Computed values

Q: What does r²SCAN give for SnAl₃La₄ (Pmm2, orthorhombic)?
A: The B_0 is 50 GPa.

Q: What does r²SCAN give for PtPd₄MnAs (P4/mmm, tetragonal)?
A: The B_0 is 170 GPa.